ZnHgSe2 in Cm, -0.75% [11-20] uniaxial strain by HSE06 -> volume per atom 26.2 Å³/atom
CdPbSe2 in P6_3mc by PBEsol -> volume per atom 29.5 Å³/atom
Co4SrBaO8 in P-3 by PBEsol+SOC -> magnetization M 0.00 μB/atom
Zr3CdSe in Cmcm by r²SCAN -> ΔH_f -0.57 eV atom⁻¹